{"compound": "AgCuGa2O4", "space_group": "No. 187", "system": "neutral gallium monovacancy, 32-atom supercell, elemental reference states", "method": "PET-OMat-S (machine-learned potential)", "ΔEf [eV]": 7.1}
{"compound": "V4C3N", "space_group": "No. 221", "system": "neutral carbon monovacancy, 32-atom supercell, elemental reference states", "method": "MACE-MPA-0 (machine-learned potential)", "ΔEf [eV]": -1.0}